DFT results

r2SCAN on r2SCAN+rVV10 geometries run on bare Cu(100), surface Cu atom (bonded to 8 Cu, and to O of the adsorbate; 0.1 Å above the adsorbate-free surface's top heavy atom; one of 4 alike) beside reacted N2O (split into N2 (on Cu) and O (on Cu)), coverage 0.99 per nm² (remark: other products may be lower) finished: initial-state Bader charge of Cu (no core hole) = 0.22 e, Q_Bader of Cu (final state, incl. core-hole charge) = 0.69 e